First-principles data

the aqueous cleavage of the B-O bond of [B(OH)3-OH]⁻ by HF, 3 further explicit waters, etchant at 1 mol/L, dissociative path by ωB97M-V/SMD//B3LYP-D4 (remark: this method missed its lab check) → overall free-energy barrier ΔG‡ (25 °C, largest climb from the reactants or any earlier minimum) 25.4 kJ/mol, log10 k (Eyring, per bond, k in s⁻¹, 25 °C, 1 M etchant) 8.3
Pca2₁ HfO2 with 3.12% Ba on cation sites, compensated by vacancies on 1.56% of O sites, (111) film, 0% epitaxial strain, one Hf31BaO63 SQS supercell by r2SCAN+rVV10 → mean Bader net atomic charge on barium 1.52 e, mean Bader net atomic charge on hafnium 2.73 e, mean Bader net atomic charge on oxygen -1.36 e